Calculated properties

With PBEsol, we obtain for the (11-20) face of Si2CGe (P3m1) (3.5 Å film) (remark: doubtful: it includes the strain energy of another functional's geometry) a surface formation energy of 0.47 J/m^2.